1. monoclinic ZrO$_{2}$, defect pair of a H interstitial and Y at the Zr position, charge -1, spin 1/2, about C1 symmetry, nucleus: Zr with 7 O at 2.05 to 2.29 Å, 5.7 Å from the atom with the most spin: HSE (remark: not checked against measurements; this charge is never the stable one) C$_{Q}$(⁹¹Zr) -25.5 MHz, η 0.19